Computed values

At the GAM level, a neutral nickel monovacancy (VNi) (11-fold site) in Sc2Ni3Sn2 (R3m) (28-atom cell, from the pure elements) (remark: doubtful: it includes the strain energy of another functional's geometry) shows a formation energy of 1.3 eV. According to rigid-ion Morse (force field), MgGe2O5 (Pbam) has a volume of 10 Å³/atom.